Simulation summary

r2SCAN+SOC run on beta-WSi₂, electron carriers (remark: The undoped crystal's own electrons and holes change the coefficient by 10 μV/K or more up to 10¹⁹ per cm³ at 300 K, up to 10²⁰ at 600 K and up to 10²⁰ at 900 K, and the second set's often at heavier doping and lower temperature too. Those values, of which some even have their sign reversed, hang on the gap, and on giving electrons and holes the same relaxation time. HSE06 gives these bands a gap of 0.41 eV) finished: Seebeck coefficient at 300 K and a carrier concentration of 1e+18 cm⁻³ = -66 μV K⁻¹, Seebeck coefficient at 300 K and a carrier concentration of 1e+19 cm⁻³ = -220 μV K⁻¹, Seebeck coefficient at 300 K and a carrier concentration of 1e+20 cm⁻³ = -109 μV K⁻¹, Seebeck coefficient at 300 K and a carrier concentration of 1e+21 cm⁻³ = -67 μV K⁻¹